crystal	symmetry	system	functional	remark	result
Cu2GeTe2S	Imm2	-	Meep, on r2SCAN+rVV10	-	extinction ratio of the wire-grid polariser at a wavelength of 365 nm 22.0 dB; TM transmittance of the wire-grid polarizer at 365 nm 69 %
ErSi	Cmcm	(111) surface	r2SCAN+rVV10	-	γ_surf 1.42 J/m2
TiTa6Mo5	Cmmm	(110) surface	r2SCAN+rVV10	-	vacuum work function 4.05 eV
ordered AlSb0.5P0.5	I-42d	temperature: 300, mass of: P, mass: 121.8	Boltzmann equation in r2SCAN, with P's mass set to 121.8	-	orientation-averaged phonon thermal conductivity at 300 K from the Boltzmann transport equation using r²SCAN and a modified mass for one element 63.99 W/m·K; lattice thermal conductivity along the most conductive direction at 300 K (BTE, r2SCAN, atomic mass of one element changed) 66.55 W/m·K; lattice thermal conductivity along the least conductive direction at 300 K (BTE, r2SCAN, one element's atomic mass modified) 58.86 W/m·K; κ_L,max/κ_L,min at 300 K (r²SCAN, BTE, mass of one element modified) 1.13; direction-averaged κ_L at 300 K without isotope scattering (r2SCAN phonon BTE, modified atomic mass for one element) 66.64 W/m·K; average frequency-normalised phonon broadening at 300 K from Boltzmann transport in r2SCAN with a modified mass for one element 0.20 %
CaAl2Si6O16	P1	-	r2SCAN, at 300 K with vibrations	-	mean atomic volume at T = 300 K (r²SCAN, lattice vibrations included) 13.34 A^3/atom
CaTm2Te4	P2/m	-	r2SCAN	4f moments left out	magnetization M 0.00 μB/atom
TiHf5C6	C2/m	-	r2SCAN	-	magnetization M 0.00 μB/atom
Au6Ca2Si	Fm-3m	(111)-oriented surface	r2SCAN	perhaps lowered by a distortion	γ_surf 0.68 J/m2
NaScSi2O6	C2/c	-	r2SCAN	-	shear modulus μ 64 GPa; Young's modulus of elasticity 162 GPa
Sr3Y4O9	R32	-	an optimally tuned hybrid with spin-orbit coupling	-	calculated electronic band gap 5.83 eV
ReLi5N4	Pmmn	-	MPB, on r2SCAN+rVV10 with the gap of HSE06	-	shortest wavelength with anomalous dispersion in a waveguide 704 nm
CdCa2O3	P-3m1	-	r2SCAN	-	κ_L along a at 300 K (BTE, r2SCAN) 9.57 W/m·K; κ_L along b at 300 K (r2SCAN, phonon BTE) 9.57 W/m·K; κ_L,c(300 K) from DFT (r2SCAN) + phonon BTE 5.66 W/m·K; thermal-conductivity-weighted median phonon mean free path at 300 K from r2SCAN BTE calculations 14.4 nm; average lattice thermal conductivity κ_L at 300 K without isotope scattering (Boltzmann transport equation, r2SCAN) 8.41 W/m·K; four-phonon contribution to the total scattering rate of heat-carrying phonons at 300 K (BTE, r2SCAN) 9.5 %